First-principles data

- TiCu₅ (Cmmm): r2SCAN+SOC theoretical energy band gap 0.0 eV